DFT results

When a Ga atom (bonded to 4 O; 2.47 Å from the defect) at an O vacancy holding one H (charge +1; as H on metal; the missing O was bonded to 2 In and 2 Ga; nearest metals Ga at 1.8 Å, Ga at 2.6 Å, In at 2.7 Å, Ga at 3.5 Å and Ga at 3.5 Å) in amorphous indium gallium oxide with an atomic In:Ga ratio of 2:1 is calculated with DFT-r2SCAN (remark: such values missed their lab check; a learned potential made the glass; includes a lasting rearrangement of the glass), the ⁷¹Ga quadrupole coupling constant (C_Q) is 24.7 MHz and the asymmetry ηQ of the quadrupole coupling tensor is 0.73.

When a Ga atom (bonded to 4 O; 3.74 Å from the defect) at interstitial H (charge +1; as a hydroxyl; nearest metals Ga at 2.5 Å, Ga at 2.5 Å, Ga at 2.8 Å, Ga at 2.9 Å and Ga at 3.2 Å) in Ga₂O₃ in the amorphous state is calculated with HSE06 on r2SCAN geometries (remark: such values missed their lab check; a learned potential made the glass; includes a lasting rearrangement of the glass; the sign means little, as η is near 1), the ⁷¹Ga quadrupole coupling constant (C_Q) is -22.3 MHz.

When a Ga atom (bonded to 5 O; to 4 O without the defect; 3.10 Å from the defect) at interstitial H (charge -1; as a hydroxyl; nearest metals In at 2.7 Å, In at 2.9 Å, Ga at 3.1 Å, Ga at 3.2 Å and In at 3.2 Å) in In-Ga-Zn oxide (amorphous, 1:2:1 metal atomic ratio) is calculated with DFT-r2SCAN (remark: such values missed their lab check; a learned potential made the glass; metals trap two of the electrons, and in HSE06 such forms are almost never as stable as charge +1; includes a lasting rearrangement of the glass), the ⁷¹Ga quadrupole coupling constant (C_Q) is 19.0 MHz and the asymmetry ηQ of the quadrupole coupling tensor is 0.52.

We ran DFT-r2SCAN on a Ga atom (with a share of the trapped electrons; neighbours O at 1.88, 1.95 and 1.97 Å; nearest metal Ga at 2.41 Å; 2.88 Å from the defect) at interstitial H (charge -1; as a hydroxyl; nearest metals Ga at 2.5 Å, Zn at 2.5 Å, Ga at 2.6 Å, Ga at 2.7 Å and Ga at 2.9 Å) in amorphous gallium zinc oxide with an atomic Ga:Zn ratio of 5:1 (remark: such values missed their lab check; a learned potential made the glass; metals trap two of the electrons) and found that its ⁷¹Ga quadrupole coupling constant (C_Q) is -25.9 MHz and its asymmetry ηQ of the quadrupole coupling tensor is 0.52.